Computed values

Compound & Symmetry & Method & Energy of formation [eV per atom] \\
\hline
iron palladium & P6_3/mmc & MACE-MPA-0 (machine-learned potential) & 0.0 \\